First-principles data

At the PBEsol level, YInPb2O7 in No. 74 shows a lowest Γ-point phonon frequency excluding acoustic modes (imaginary reported as negative) of 41.56 cm^-1.

According to PET-MAD-S 1.6 (machine-learned potential), HfZr3Si2C6 in No. 156 has a lowest Γ-point phonon frequency excluding acoustic modes (imaginary reported as negative) of 52.10 cm^-1.